{"compound": "InBiTe2", "space_group": "Cm", "method": "GGA-PBEsol", "bulk modulus B [GPa]": 31}